- amorphous In-Ga oxide (In:Ga = 3:1), In atom (neighbours O at 2.09, 2.10, 2.13, 2.21 and 2.21 Å; nearest metal In at 3.24 Å; 2.32 Å from the defect) at an O vacancy (charge +1; the missing O was bonded to 3 In and 1 Ga; nearest metals Ga at 1.8 Å, In at 2.3 Å, In at 2.4 Å, In at 3.2 Å and In at 3.7 Å): LAK on r2SCAN geometries (remark: not checked against measurements; a learned potential made the glass; it may ionize in a larger cell; the isotropic part lacks core polarization; this form is never the stable one in HSE06) isotropic ¹¹⁵In HFCC 107 MHz, principal hyperfine parameter Aii of ¹¹⁵In (smallest in magnitude) 96.0 MHz, intermediate-magnitude principal value of the ¹¹⁵In hyperfine tensor 98.0 MHz, principal ¹¹⁵In hyperfine coupling constant of greatest magnitude 126 MHz
- non-crystalline In–Ga–Zn oxide with [In]:[Ga]:[Zn] = 1:1:2, In atom (neighbours O at 2.10, 2.10, 2.27 and 2.32 Å; nearest metal Zn at 2.84 Å; 1.92 Å from the defect) with the most spin in its sphere at an O vacancy (charge +1; the missing O was bonded to 1 In and 3 Zn; nearest metals Zn at 1.9 Å, In at 1.9 Å, Zn at 2.3 Å, Zn at 2.5 Å and Zn at 3.5 Å): DFT-r2SCAN (remark: not checked against measurements; a learned potential made the glass; this method's Ga and In couplings were 30 to 70% too small in two measured radicals; the isotropic part lacks core polarization; this form is never the stable one in HSE06) isotropic ¹¹⁵In HFCC 3289 MHz, principal hyperfine parameter Aii of ¹¹⁵In (smallest in magnitude) 3209 MHz, intermediate-magnitude principal value of the ¹¹⁵In hyperfine tensor 3211 MHz, principal ¹¹⁵In hyperfine coupling constant of greatest magnitude 3447 MHz
- low-density amorphous InGaZnO4 (5.53 g/cm³), In atom (neighbours O at 2.10, 2.17, 2.17, 2.23, 2.26 and 2.32 Å; nearest metal Zn at 3.03 Å; 4.86 Å from the defect) at an O vacancy (charge +1; the missing O was bonded to 2 In and 1 Zn; nearest metals In at 2.1 Å, In at 2.1 Å, Zn at 2.7 Å, Zn at 3.6 Å and Zn at 3.7 Å): LAK on r2SCAN geometries (remark: not checked against measurements; a learned potential made the glass; it may ionize in a larger cell; the isotropic part lacks core polarization; this form is never the stable one in HSE06) isotropic ¹¹⁵In HFCC 182 MHz, principal hyperfine parameter Aii of ¹¹⁵In (smallest in magnitude) 178 MHz, intermediate-magnitude principal value of the ¹¹⁵In hyperfine tensor 178 MHz, principal ¹¹⁵In hyperfine coupling constant of greatest magnitude 190 MHz
- non-crystalline In–Ga–Zn oxide with [In]:[Ga]:[Zn] = 3:1:2, In atom (neighbours O at 2.09, 2.09, 2.10 and 2.19 Å; nearest metal In at 2.98 Å; 2.17 Å from the defect) at an O vacancy (charge +1; the missing O was bonded to 3 In and 1 Ga; nearest metals In at 2.0 Å, In at 2.2 Å, In at 2.3 Å, Ga at 2.9 Å and Zn at 3.2 Å): HSE06 on r2SCAN geometries (remark: not checked against measurements; a learned potential made the glass; this method's Ga and In couplings were 30 to 70% too small in two measured radicals; the isotropic part lacks core polarization; this form is never the stable one in HSE06) isotropic ¹¹⁵In HFCC 1045 MHz, principal hyperfine parameter Aii of ¹¹⁵In (smallest in magnitude) 983 MHz, intermediate-magnitude principal value of the ¹¹⁵In hyperfine tensor 986 MHz, principal ¹¹⁵In hyperfine coupling constant of greatest magnitude 1167 MHz